Zr3Ca2O8 (C2/m); r2SCAN meta-GGA; clamped-ion dielectric permittivity ε(∞) 3.73; ionic part of the relative permittivity 12.6; refractive index 1.93; birefringence Δn 0.212; normal-incidence reflectivity from ε_∞ 0.101; electronic part of the polarisability (α_el) 21.1 Å³ per formula unit